Crystal  Case  Theory  Remark  Result
CH3I adsorbed on the Al/Rh termination of RhAl(110)  -  detailed balance with unit sticking on rev-vdW-DF2  this method missed its lab check on binding energies  log10 of the desorption rate constant in s⁻¹ (200 °C) 6.1; log10 of the desorption rate constant in s⁻¹ (300 °C) 7.6; log10 of the desorption rate constant in s⁻¹ (400 °C) 8.6
conversion of the ring species cyclo[CH2CH2CH2CHCH]* to cyclo[CH2CH2CHCHCH]* with release of H* onto Ni(111)  -  harmonic transition-state theory on RPBE//rev-vdW-DF2  the reactant is unbound in this method, so this means little  log10 of the forward rate constant in s⁻¹ (200 °C) 8.6; log10 of the forward rate constant in s⁻¹ (300 °C) 9.4; log10 of the forward rate constant in s⁻¹ (400 °C) 9.9
Ti(N(CH3)2)Cp adsorbed on Al-terminated γ-TiAl(110)  -  optB88-vdW//rev-vdW-DF2  the same calculation in rev-vdW-DF2 missed its lab check  formation energy (against Ti(s), CH4(g), NH3(g) and H2(g)) 4.43 eV
SiH3Br* dissociation into SiH2Br* and H* on the Si-terminated C49-TiSi2(021) surface (a < c < b)  -  r²SCAN+rVV10//rev-vdW-DF2  the same calculation in rev-vdW-DF2 missed its lab check; the saddle has no imaginary mode on a rigid slab  activation barrier from the adsorbed reactant 0.01 eV; energy of the transition state relative to the gas-phase reactant -0.31 eV
a-InGaZnO (In:Ga:Zn = 10:1:1)  In atom (bonded to 6 O; 3.46 Å from the defect) at interstitial H (charge -1; as H on metal; nearest metals In at 1.7 Å, In at 2.2 Å, Zn at 2.3 Å, Zn at 3.4 Å and In at 3.5 Å)  HSE06 on r²SCAN geometries  such values missed their lab check, which had only other elements; a learned potential made the glass; usually not the lowest form at this charge; includes a lasting rearrangement of the glass  quadrupole coupling C_Q of ¹¹⁵In 193 MHz
second TS in the Ge-Si bond-breaking reaction of the SiGe model cluster Ge(OH)2F-SiH3 with HF2⁻(aq)  3 further explicit waters, etchant at 1 mol/L, associative path; at this point: Ge-F forms and H transfer  B3LYP-D4/C-PCM  -  Ge-Si distance (bond to the leaving group) 2.383 Å; magnitude of the imaginary frequency 131 cm-1; Ge-F distance (forming bond) 2.406 Å; angle between the forming bond and the bond to the leaving group 77 degrees
polar orthorhombic (Pca21) HfO2 with Te on 12.5% of the cation sites  zero external stress, one special quasi-random Hf28Te4O64 cell, domain-wall-free switching with interchange of the spacer and polar layers  DFT-LDA  not checked against measurements  switching barrier 137.3 meV per formula unit; energy of the reversed state relative to the start, with the dopants left in place 6.6 meV per formula unit; spontaneous polarization (half the charge switched along c) 47.4 μC/cm²
amorphous In-Ga oxide (In:Ga = 1:5)  O atom (bonded to 1 In and 3 Ga; 2.96 Å from the defect) at interstitial H (charge -1; as a hydroxyl; nearest metals Ga at 2.5 Å, In at 2.5 Å, Ga at 2.5 Å, Ga at 2.8 Å and In at 2.9 Å)  HSE06 on r²SCAN geometries  such values missed their lab check; a learned potential made the glass; metals trap two of the electrons, and in HSE06 such forms are almost never as stable as charge +1  quadrupole coupling C_Q of ¹⁷O -2.30 MHz
amorphous HfO2 with 6.7 OH per nm²  reaction [C4H9O3P]H* + Hf(NEtMe)4 → [C4H9O3P]Hf(NEtMe)3* + HNEtMe (Hf(NEtMe)4 = tetrakis(ethylmethylamido)hafnium) at a full inhibitor layer of butylphosphonic acid (bound by BuPO3H2 + OH* → PC4H10O3* + H2O; 3.3 per nm²), less one molecule per cell,, 1.19 nm² cell, gas at 10 Pa  transition-state theory on rev-vdW-DF2//r²SCAN+rVV10  not checked against measurements; an unconfirmed saddle; one patch of a glass that a learned potential made; other bonds change too; with estimated vibrations  log10 of the reverse rate constant in s⁻¹ (250 °C) 10.3
methylated amorphous SiO2 with 2.8 Si-CH3/nm² and 1.4 OH/nm² (model of SiOCH)  reaction Ru(tmm)(CO)3 → Ru(tmm)(CO)2* + CO (Ru(tmm)(CO)3 = tricarbonyl(trimethylenemethane)ruthenium) at a full inhibitor layer of butyltrihydroxysilane (bound by Si(nBu)(OH)3 → SiC4H11O3* + H*; 2.8 per nm²), less one molecule per cell,, A = 1.45 nm², P = 10 Pa  transition-state theory on rev-vdW-DF2//r²SCAN+rVV10  not checked against measurements; from a constrained structure, not a true saddle; one patch of a glass that a learned potential made; the slab may have a lower form; with estimated vibrations  log10 of the rate constant of the reaction from the adsorbed state in s⁻¹ (250 °C) -7.0
(010) YF3  reaction Y(OCH3)2* + F* + CH3OH(g) → Y(OCH3)3* + HF(g) at a top Y atom (originally bonded to 8 F), 1.66 nm² supercell  rev-vdW-DF2//r²SCAN+rVV10  not checked against measurements; a state may be metastable  reaction energy of the ligand's uptake 0.89 eV
PO(a) → O(a) + P(a) dissociation step on the Si-terminated Mo3Si(110) facet  -  optB88-vdW//rev-vdW-DF2  not checked against measurements  reaction energy (each species adsorbed separately) -0.74 eV